Simulation summary

Ta<sub>4</sub>FeGe<sub>3</sub> in I4/mcm | r2SCAN meta-GGA | N(E<sub>F</sub>) with SOC: 0.43 per eV per atom
InSn<sub>2</sub>GeTe<sub>4</sub> in P2/m | r²SCAN+rVV10 | N(E<sub>F</sub>) with SOC: 0.37 per eV per atom
BaSrLa2Ir in P4/mmm | r2SCAN meta-GGA | N(E<sub>F</sub>) with SOC: 0.82 per eV per atom
La<sub>4</sub>Ir<sub>3</sub> in R-3m | r2SCAN meta-GGA | N(E<sub>F</sub>) with SOC: 0.44 per eV per atom | SOC-corrected cohesive energy: 5.61 eV atom⁻¹